Simulation summary

Sb2SeS2 (R-3m), (0001) surface; r2SCAN+rVV10; ionization energy: 5.91 eV